| Compound | Symmetry | System | Functional | Remark | V_avg (RPA, vs. Li, lower cutoff 1.5 V) [V] |
|---|---|---|---|---|---|
| Cu2O (copper oxide) | Pn-3m, No. 224 | reaction: cathode_Li | the RPA on a reaction (on r2SCAN's orbitals, with some energies from r2SCAN) | from its rivals | 2.19 |